{"compound": "Pd5CdSe", "space_group": "No. 123", "method": "DFT-r2SCAN", "bulk resistivity at room temperature [uOhm cm]": 26.3}
{"compound": "CaB2HfO6", "space_group": "R-3c", "system": "-1.2% biaxial strain in the (0001) plane", "method": "DFT-r2SCAN", "out-of-plane strain normal to (0001) [%]": 1.208}
{"compound": "Al6N2P2SbAs", "space_group": "No. 1", "method": "LAK", "remark": "doubtful: it includes the strain energy of another functional's geometry", "E_form [eV atom⁻¹]": -0.62}
{"compound": "Cs2KAc3Te6", "space_group": "No. 12", "method": "DFT-HSE06", "computed electronic band gap [eV]": 2.58}